Computed values

1. Ga5BAs6 [Pmm2]: HSE computed direct band gap 1.403 eV
2. ordered Rb0.5K0.5ZnSb [P-3m1, #164]: HSE formation enthalpy -0.5 eV per atom
3. V2Mo2SSe7 [P3m1]: rVV10 average volume per atom 21 Å^3/atom
4. Ag3TeO4F [P-43m, #215]: SevenNet-0 (machine-learned potential) elastic stiffness constant C11 61.69 GPa, elastic stiffness constant C12 62.52 GPa, elastic stiffness constant C44 -21.52 GPa
5. NaHClBr [Cm, #8]: PET-OMAD-S (machine-learned potential) lowest q = 0 optical phonon frequency ν_opt (minus sign if imaginary) 70.80 1/cm
6. AlCo6P4 [P-6m2, #187]: vdW-DF3-opt2 average volume per atom 11 Å^3/atom
7. RhPt [R-3m, #166]: PET-OMat-S (machine-learned potential) formation enthalpy 0.0 eV per atom
8. In7PAs5Sb [R3m]: HSE computed band gap 0.0 eV
9. HgHfN2 [R-3m]: LDA average volume per atom 14 Å^3/atom
10. ScLu2TaO7 [Cmcm, #63]: r²SCAN average volume per atom 12 Å^3/atom
11. SrGa2B2N [I4/mmm, #139]: GGA-PBEsol average volume per atom 13 Å^3/atom
12. SrAl2Te4 [P4/nbm, #125], (110)-plane biaxial strain: -3%, cell clamped out of plane: GGA-PBEsol E_strained − E_unstrained 14.95 meV atom⁻¹, mean in-plane normal stress in the tension-positive convention -2.713 GPa
13. ordered K0.5Na0.5CuSe [P-3m1, #164]: PET-OMat-S (machine-learned potential) elastic stiffness constant C44 12.77 GPa, VRH Poisson's ratio 0.277, polycrystalline longitudinal sound velocity 3.894 km s⁻¹, transverse wave speed cT in a polycrystalline solid 2.163 km s⁻¹, θD from elastic constants 253.7 K
14. ordered Zn0.5Cd0.5S0.5Se0.5 [Cm, #8], (001)-plane biaxial strain: +1%, cell clamped out of plane: BLYP+D3(BJ) E_strained − E_unstrained 1.466 meV atom⁻¹, mean in-plane normal stress in the tension-positive convention 1.193 GPa
15. indium monosulfide [R-3m, #166], sheared by +3% between the [11-20] and [0001] axes: r2SCANh computed band gap 1.8 eV; vs measured: unstrained InS (β, orthorhombic, Pnnm): band gap = 2.07 eV (indirect)
16. AgInTeSe [I2_12_12_1, #24]: HSE formation enthalpy -0.5 eV per atom